{"formula": "ordered Sn₀.₇₅Ge₀.₂₅O₂", "sg": "R3̄, no. 148", "xc": "PET-OMAD-S+D3(BJ) (machine-learned potential)", "c44 [GPa]": 97.67, "VRH Poisson's ratio": 0.281, "longitudinal sound velocity v_l (polycrystalline) [km/s]": 7.053, "speed of sound (shear waves, polycrystal) [km/s]": 3.892, "θ_D from elastic constants [K]": 592.6}
{"formula": "lithium bismuth niobium oxide Li₂BiNbO₆", "sg": "R3, no. 146", "xc": "MACE-MPA-0 (machine-learned potential)", "c44 [GPa]": 69.15, "VRH Poisson's ratio": 0.241, "longitudinal sound velocity v_l (polycrystalline) [km/s]": 5.606, "speed of sound (shear waves, polycrystal) [km/s]": 3.275, "θ_D from elastic constants [K]": 476.7}
{"formula": "C₂MnNiO₆", "sg": "R3̄, no. 148", "xc": "DFT-PBEsol", "c44 [GPa]": 49.08, "largest single-site spin moment (m_max) [μB]": 4.073, "VRH Poisson's ratio": 0.304, "longitudinal sound velocity v_l (polycrystalline) [km/s]": 6.971, "speed of sound (shear waves, polycrystal) [km/s]": 3.699, "θ_D from elastic constants [K]": 584.2}
{"formula": "Co₃Pd intermetallic", "sg": "P6̄m2, no. 187", "xc": "PET-OMat-S (machine-learned potential)", "c44 [GPa]": 69.31, "VRH Poisson's ratio": 0.301, "longitudinal sound velocity v_l (polycrystalline) [km/s]": 5.455, "speed of sound (shear waves, polycrystal) [km/s]": 2.909, "θ_D from elastic constants [K]": 420.9}